AgCrP2S6 (P2/c), sheet, 2 layers / r²SCAN+rVV10 (remark: not the ground state; doubtful) / hole effective mass (harmonic mean over directions): 5.157 m_0
Te5S (P1) / rVV10 (remark: doubtful: the gap is so narrow that the bands may be inverted) / hole effective mass (harmonic mean over directions): 0.193 m_0
NaCd2InS4 (I-42m) / r2SCAN / hole effective mass (harmonic mean over directions): 0.526 m_0
Cd2SiGePAs3 (P1) / HSE06 / hole effective mass (harmonic mean over directions): 0.172 m_0 / formation energy referenced to the C2 phases of Cd2Si2PAs3 and Cd2Ge2PAs3: 0.109 meV atom⁻¹